## VMoTe4 (P2/m)
GGA-PBEsol results
mean distance from the Mo site to its 6 nearest neighbours: 2.714 Å